DFT results

formula; space group; case; functional; remark; result
SnN; Fm-3m; -; PBE; -; "D(E) averaged from about 0.2 eV below to about 0.2 eV above E_F 0.454 states/eV per atom; ⟨v_F⟩ 8.068 10⁵ m/s; Hill-averaged shear modulus G_H 54.77 GPa; E_VRH 143.4 GPa; elastic stiffness constant C11 191.7 GPa; elastic stiffness constant C12 91.67 GPa"
TaNbN; P3m1; -1% [0001] uniaxial strain; RPBE; -; "D(E) averaged from about 0.2 eV below to about 0.2 eV above E_F 0.366 states/eV per atom; ⟨v_F⟩ 6.487 10⁵ m/s"
AsSb3; Cm; -; rVV10; doubtful; D(E) averaged from about 0.2 eV below to about 0.2 eV above E_F 0.089 states/eV per atom
NbSbBr; P3m1; -; LDA (VWN); -; "D(E) averaged from about 0.2 eV below to about 0.2 eV above E_F 0.661 states/eV per atom; ⟨v_F⟩ 3.679 10⁵ m/s"
PbWS2Se2; P2/m; -1.6% [001] uniaxial strain; rev-vdW-DF2; doubtful; D(E) averaged from about 0.2 eV below to about 0.2 eV above E_F 0.335 states/eV per atom
NiMoP2; P63/mmc; -1.2% uniaxial strain along [0001]; PBE; -; "D(E) averaged from about 0.2 eV below to about 0.2 eV above E_F 0.303 states/eV per atom; E_strain 1.663 meV per atom; uniaxial stress (+ tensile, − compressive) -3.409 GPa"
NbPBr; P-6m2; -; rev-vdW-DF2; -; D(E) averaged from about 0.2 eV below to about 0.2 eV above E_F 0.454 states/eV per atom
PtAu; R-3m; -; r²SCAN; -; "D(E) averaged from about 0.2 eV below to about 0.2 eV above E_F 0.519 states/eV per atom; ⟨v_F⟩ 7.234 10⁵ m/s"